Task: estimate the PBEsol result for a (110) superlattice of rutile TiO2 and GeO2 (2 and 1 cation planes in turn, stress-free, space group Cmmm, the ideal rutile cell's axes a ≤ b) (remark: not checked against measurements).
Answer: unit-cell dimension a 4.548 angstrom, lattice parameter b 4.548 angstrom, unit cell parameter c 2.916 angstrom and formula-unit volume 30.15 Å³

Q: What does transition-state theory on r2SCAN+rVV10 give for the reaction Si-N + H2O → Si-OH + H-N of one molecule with one Si-N bond in amorphous Si4O5N2 network (for one typical Si–N bond of length 1.76 Å, Si bound to 3 O and 1 N, departing N bound to 3 Si, Si–N–Si angles of 111° and 119° to this bond) (remark: not checked against measurements; a learned potential made the glass; may be several orders of magnitude too high; the highest of 2 saddles; no tunnelling or back reaction)?
A: The log₁₀ k (k in s⁻¹, from the reactant complex, 25 °C) is -18.2 and the log₁₀ k_eff (effective rate per bond in s⁻¹, equilibrium with 1 bar gas, 25 °C) is -19.6.

Q: What does r2SCAN ΔSCF on r2SCAN+rVV10 geometries give for a C atom (bonded to 2 O and C) of intact adsorbed acetic acid on bare Ir(111) (coverage 0.98 per nm²) (remark: not checked against measurements)?
A: The C 1s core-level shift relative to C bonded to 2 O and one C in gas-phase AcOH after adding the work function of the adsorbate-free surface is -1.98 eV, the initial-state contribution to the C 1s core-level shift relative to C bonded to 2 O and C in gas-phase AcOH (work function of the adsorbate-free surface added) is 1.91 eV and the final-state effect on the carbon 1s core-level shift from carbon bonded to 2 O and another C in an isolated AcOH molecule after vacuum-level alignment with the adsorbate-free surface's work function is -3.89 eV.

Q: What does a collision-limit estimate on r2SCAN-D4//PBE0-D3(BJ) give for the gas-phase reaction As(iPr)Cl2 → AsCl2 + iPr (remark: not checked against measurements)?
A: The log10 of an upper bound on the high-pressure rate constant in s⁻¹ at 200 °C is -4.4, the log10 of an upper bound on the high-pressure rate constant in s⁻¹ at 300 °C is -0.2 and the log10 of an upper bound on the high-pressure rate constant in s⁻¹ at 400 °C is 2.7.

Task: estimate the r2SCAN-D4//PBE0-D3(BJ) result for the gas-phase reaction Cu(iPr-amd)2 + H2O → Cu(OH)(iPr-amd) + HiPr-amd (iPr-amd: N,N'-diisopropylacetamidinato) (remark: not checked against measurements).
Answer: heat of reaction at 298 K (ΔH, negative if exothermic) 38.2 kJ/mol

Task: estimate the r2SCAN result for a Zn atom (bonded to 4 O; 3.59 Å from the defect) at an O vacancy holding one H (charge +1; as H on metal; the missing O was bonded to 1 In, 1 Ga and 1 Zn; nearest metals Ga at 1.8 Å, In at 2.0 Å, Zn at 2.8 Å, In at 3.4 Å and Zn at 3.7 Å) in amorphous indium gallium zinc oxide with an atomic ratio of In:Ga:Zn = 5:1:6 (remark: such values missed their lab check; a learned potential made the glass; the sign means little, as η is near 1).
Answer: ⁶⁷Zn quadrupole coupling constant (C_Q) 18.2 MHz and electric field gradient asymmetry parameter 0.90

Task: estimate the rev-vdW-DF2 result for the bond scission of adsorbed OC(O)C(O)O that gives OC(O)CO* and O* on copper (111).
Answer: C-O bond length in the transition state (breaking bond) 2.17 angstrom, absolute value of the transition-state imaginary frequency, frozen slab 102 1/cm, q_Bader(ads) at the TS -1.47 e and ZPVE correction to the forward barrier height -0.07 eV

Task: estimate the r2SCAN+rVV10 result for lone tungsten atom on a free-standing one-layer InSe membrane with one missing Se atom in the top face (remark: not checked against measurements; may not be converged; the highest hop lies on one face, not in the crossing; assumes that the spin changes freely; leaving the opening costs more).
Answer: energy barrier for passing through the monolayer from its lowest-energy site 3.93 eV

Q: What does PBEsol give for Na migration by the interstitial mechanism in rutile SnO2 [P42/mnm] (path: the lowest for long-range travel along one line, charge +1) (remark: not checked against measurements)?
A: The migration energy is 0.23 eV, the migration volume (positive if pressure raises the barrier) is 1.1 Å³, the ∂Em/∂ε_biax in the (001) plane, tensile strain positive is -27 meV/% and the dE_m/dε (uniaxial stress ∥ [100], tensile ε > 0) is -5 meV/%.

Task: estimate the r2SCAN+rVV10 result for the reaction Si-N + H2 → Si-H + H-N of one molecule with one Si-N bond in amorphous SiBCN containing 8 atomic percent hydrogen (modeled as Si28B24N54C8H10) (at one 1.86 Å bond picked for a low transition state, with the attacked Si bonded to 3 N and 1 C, and the leaving N to 3 Si at angles of 107° and 119° to the bond, at the transition state) (remark: the glass is a bond-switching model).
Answer: imaginary frequency (rest of the glass fixed) 1357 1/cm, Si(attacked)–N(leaving) distance 2.00 angstrom, d(Si–H) between the attacked atom and the attacking atom from the molecule 1.81 angstrom, interatomic distance between the reacting molecule's attacking H and the migrating H 1.03 angstrom and separation between the departing nitrogen and the hydrogen being transferred 1.33 angstrom

Q: What does r2SCAN ΔSCF on r2SCAN+rVV10 geometries give for a surface O atom (bonded to 2 H and Hf; donating an H bond to Cl, donating an H bond to O; 1.2 Å below the adsorbate-free surface's top heavy atom) beside intact adsorbed AlCl3 on a-HfO2 functionalized with OH at 6.7 groups/nm² (coverage 0.84 × 10¹⁴ cm⁻²) (remark: its lab check passed, but had no case like this; one small patch, and a learned potential made the glass; a bond of the surface opens)?
A: The O 1s core-electron binding energy (CEBE) from the adsorbate-free substrate's vacuum level on a scale anchored to one measured line is 537.68 eV, the O 1s relative binding energy (substrate line set to zero) is 3.33 eV, the O 1s initial-state shift vs. the substrate line is 1.79 eV and the screening component of the substrate-referenced oxygen 1s binding-energy shift is 1.54 eV.

Task: estimate the PBEsol result for Al vacancy in Al3Nb [I4/mmm] (D022 structure) (remark: the same calculation in r2SCAN missed its lab check on diffusion in compounds).
Answer: defect formation energy (effective), E_f^eff, for the on-stoichiometry crystal at 300 °C 1.98 eV

Q: What does r2SCAN give for a Zn atom (bonded to 4 O; 2.95 Å from the defect) at an O vacancy (charge +2; the missing O was bonded to 2 In and 2 Zn; nearest metals In at 2.2 Å, In at 2.4 Å, Zn at 2.7 Å, Zn at 2.9 Å and Zn at 3.1 Å) in amorphous InGaZnO4 (cooled at 270 K/ps) (remark: such values missed their lab check; a learned potential made the glass)?
A: The ⁶⁷Zn quadrupole coupling constant (C_Q) is 24.1 MHz and the electric field gradient asymmetry parameter is 0.42.

Task: estimate the HSE06 result for B on Si's site next to F on O's site in α-quartz SiO2 [P3221] (charge -1, spin 1/2, about C1 symmetry, nucleus: O with 2 Si at 1.59 to 1.65 Å, 1.65 Å from the atom with the most spin) (remark: this charge is never the stable one).
Answer: isotropic ¹⁷O hyperfine constant A_iso -125 MHz, anisotropic ¹⁷O hyperfine coupling constant b (A∥ = a + 2b) -11.9 MHz, nuclear quadrupole coupling constant of ¹⁷O -5.17 MHz, asymmetry parameter η 0.16, atomic spin population (Voronoi partitioning) 0.090 electrons and l = 0 projected spin population in the atom's PAW sphere 0.014 electrons

Task: estimate the r2SCAN+rVV10 result for a surface Ru atom (bonded to H and 9 Ru, and to C of the adsorbate; 0.2 Å above the adsorbate-free surface's top heavy atom) beside the adsorbed product of the step C5H5* → C5H4* + H* (earlier: Cp is adsorbed alone) on bare Ru(0001) (coverage 0.99 per nm²) (remark: the product may have lower forms).
Answer: length of the Ru–H bond 1.82 angstrom, minimum Ru–Ru bond length 2.70 angstrom, length of the longest ruthenium–ruthenium bond 2.75 angstrom and Ru–C bond length to the adsorbate 2.11 angstrom

Q: What does r2SCAN give for an In atom (bonded to 6 O; 3.15 Å from the defect) at interstitial H (charge +1; as a hydroxyl; nearest metals In at 2.5 Å, In at 2.6 Å, In at 2.9 Å, In at 3.2 Å and Zn at 3.2 Å) in a-InZnO (In:Zn = 1:1) (remark: not checked against measurements; a learned potential made the glass; includes a lasting rearrangement of the glass; without the cell's charged background, about 0.2 eV higher per unit of positive charge; with the core hole its sign may differ)?
A: The initial-state indium 1s core-electron binding energy minus its mean value in the film without defects is -0.10 eV and the initial-state chemical shift of the In 1s XPS binding energy from the same atom's defect-free value is -0.11 eV.

Q: What does r2SCAN give for Si substituting for Co at the coincidence interface of B20 CoSi(001) with Ti(0001) (most stable site, one antisite atom per 1.15 nm², matched at 6:15 surface cells, rotated by 0°, Ti strained by 3.4% and -0.5%) (remark: an idealized interface, with no sites tried inside the Ti; the partner has distorted; a lower, rearranged form isn't counted; may not be fully relaxed; the host has moments that may be an artifact; the interface was relaxed in a higher electronic state)?
A: The nearest-neighbor Si-Si separation around the Si antisite is 2.39 angstrom, the distance from the Si antisite atom to the nearest Co atom is 2.42 angstrom, the distance from the Si antisite atom to the nearest Ti atom is 2.52 angstrom and the Voronoi cell volume of the Si antisite atom is 12.5 Å³.

Q: What does rev-vdW-DF2 give for the fragmentation of adsorbed SiH2N(CH3)2 into N(CH3)2 and SiH2 adspecies on Si-terminated CoSi2(111) (remark: not checked against measurements)?
A: The ΔE_rxn (species adsorbed separately) is 0.31 eV.

Q: What does LAK ΔSCF on r2SCAN geometries give for an O atom (neighbours Ga at 1.83 Å (which has 4 O), Ga at 1.85 Å (4 O), In at 2.19 Å (6 O)) in amorphous indium gallium zinc oxide with an atomic ratio of In:Ga:Zn = 2:3:1 (sample 1, generated by quenching, no defect introduced) (remark: not checked against measurements; a learned potential made the glass)?
A: The O 1s XPS binding energy shift vs. the mean over O atoms in the defect-free film is 0.44 eV.

Q: What does B3LYP-D4/C-PCM give for the third intermediate in the aqueous cleavage of the Hf-O bond of Hf(OH)3-OHf(OH)3 (a cluster model of HfO2) by two HF (3 further explicit waters, etchant at 1 mol/L, its parts already together, a path on which the metal first binds the new group; at this point: with the bond whole and a new group other than water on the metal)?
A: The Hf–O distance to the leaving group is 2.521 angstrom.

Task: estimate the transition-state theory on r2SCAN+rVV10 result for the reaction O-H* + MoO2Cl2 → O-MoO2Cl* + HCl at a full inhibitor layer of ethanethiol (bound by EtSH + OH* → C2H5S* + H2O; 4.5 per nm²) on amorphous Al2O3 with 7.2 OH per nm² (1.11 nm² cell, gas at 10 Pa) (remark: not checked against measurements; an unconfirmed saddle; one patch of a glass that a learned potential made; the slab has a lower form; with estimated vibrations).
Answer: log10 of the attempt frequency for reaction from the adsorbed state in s⁻¹ at 400 °C 13.2 and log10 of the surface reaction rate constant relative to the adsorbed state, k in s⁻¹, T = 400 °C 3.1

Q: What does HSE06 give for a single oxygen vacancy near the interface between (100)-oriented orthorhombic Hf0.5Zr0.5O2 and the amorphous Al2O3 beneath it (at a depth of 0.0 Å in amorphous Al2O3 from interface 1, with 2 Al, 1 Hf and 1 Zr nearest neighbors) (remark: one site in one model; this method missed its lab check)?
A: The U_eff (q = 0) is 0.80 eV and the U_eff (q = -1) is 0.44 eV.

Task: estimate the PBEsol result for adsorbed Rh cluster of size n = 4 on Ti(0001) (lowest total energy among the structures sampled, no cluster-surface reaction) (remark: the same calculation in r2SCAN+rVV10 missed its lab check; includes a change of the slab's own moment; the program warned about an electronic state; the slab's magnetism may be an artefact).
Answer: cluster binding energy per atom vs. separated adatoms on the surface (positive = bound) -0.04 eV, detachment energy of one atom to an isolated adatom -0.03 eV, energy per atom relative to the bulk metal -0.94 eV, E_bind per atom, free-atom reference (positive = stable) 7.62 eV and fragmentation energy, N → 2 + 2 atoms, both fragments adsorbed 0.06 eV

Q: What does HSE06-D3(BJ)//r2SCAN+rVV10 give for the etch step CH3F(g) → CH3 (on 1 Si) + F (on 1 Si) (CH3F breaking its C-F bond) on clean Si(100) p(2×2) with asymmetric dimers (in-plane supercell area: 1.18 nm2) (remark: not checked against measurements; its electronic state is in doubt)?
A: The energy of reaction at the most stable site found, referenced to the separated reactants is -3.73 eV.

Task: estimate the rev-vdW-DF2//r2SCAN+rVV10 result for the reaction SiH2(g) + H* → SiH3* (insertion in a surface bond) at a surface C atom at a step's edge on H-covered 4H-SiC(0001) with bilayer steps (2.62 nm² cell) (remark: not checked against measurements; a structure isn't fully relaxed).
Answer: binding energy before reaction (negative if bound) -0.30 eV and reaction energy ΔE, separated reactants → product -2.19 eV

Task: estimate the r2SCAN+rVV10 result for zinc blende Al0.67Sc0.33N with Ca on 2.08% of the cation sites and Hf on 2.08% of the cation sites (stress-free, one quasi-random Al30Sc16HfCaN48 cell).
Answer: mean Al charge state from Bader partitioning, positive for electron loss 2.48 e, mean Sc charge state from Bader partitioning, positive for electron loss 1.86 e, mean Ca charge state from Bader partitioning, positive for electron loss 1.41 e, mean Hf charge state from Bader partitioning, positive for electron loss 2.30 e and mean N charge state from Bader partitioning, positive for electron loss -2.25 e

Task: estimate the G0W0 from r2SCAN + r2SCAN relaxation energies result for C on the Zr site in ordered Hf0.5Zr0.5O2 [P2_1] (chemically ordered alloy) (remark: the host's gap may be too narrow; not converged with the cell's size; not checked against measurements).
Answer: E(2−/3−) - E_VBM 5.31 eV

Q: What does harmonic transition-state theory on RPBE//rev-vdW-DF2 give for the reaction 2 NH2* → NH3* + NH* on N/Ti-terminated TiN(100) (remark: a lower minimum than the products' lies just after the saddle)?
A: The log₁₀(k_−1/s⁻¹), reverse step, per site with θ = 1 for each reacting adsorbate, T = 300 °C is 12.7.

Task: estimate the r2SCAN-D4//ωB97X-D3(BJ) result for electron-impact cracking of GaF(OH) gas to GaF⁺ + OH + 2e⁻ (remark: not checked against measurements).
Answer: minimum energy thermochemically required for the reaction at 0 K 12.51 eV

Task: estimate the r2SCAN+rVV10 result for a shorted capacitor of wurtzite AlN (0001) between Ni(110) electrodes (8 cation planes thick, fcc Ni strained to fit the film, abrupt single-domain model) (remark: not checked against measurements).
Answer: electric field in the film perpendicular to the interfaces (positive in the polarisation direction) -3.9 MV/cm

Q: What does r2SCAN+rVV10 give for the bcc Mo(110) / one sheet of graphene / bcc Mo(110) junction (listed from the bottom up, matched at 6:8:6 surface cells, strained by up to 2.3%, each crystal's close-packed rows turned from the last one's by 7° then 7°, taking the sheet's zigzag rows) (remark: an idealized interface; a layer is distorted or partly rebuilt)?
A: The interlayer spacing (between the lower Mo and the graphene) is 2.67 Å and the shortest Mo-C distance (between the lower Mo and the graphene) is 2.21 Å.

Task: estimate the ωB97M-V//r2SCAN+rVV10 result for an inhibitor layer of pyridine (bound by pyridine + H* → C5H6N*) on amorphous TiO2 with 4.1 OH per 100 Å² of surface (1.46 nm² periodic slab model) (remark: r2SCAN+rVV10 missed its lab check on layers' densities and losses; one more molecule would fit; one patch of a glass that a learned potential made).
Answer: incremental reaction energy per molecule from 0.7 to 1.4 molecules per nm² -1.05 eV and incremental reaction energy per molecule from 1.4 to 2 molecules per nm² -0.79 eV